Computed values

When an As vacancy near the interface of Al2O3 on cation-terminated In0.5Ga0.5As(001) ((2 Ga, 2 In)-coordinated site in In0.5Ga0.5As, d = 1.9 Å from interface 2, lower cation-terminated (001) face in contact with Al2O3) is calculated with r²SCAN (remark: one site in one model; shallow levels aren't counted; includes a wider rearrangement of the stack), the stable charge from the valence band maximum to the conduction band minimum of In0.5Ga0.5As is 1 e.